Simulation summary

mBEEF run on Br6GeTlY in P312 finished: calculated direct gap E_g,dir = 3.837 eV
LDA run on SnTi3 in Pm-3m finished: density of states N(E) averaged over approximately E_F ± 0.4 eV = 1.535 states/eV per atom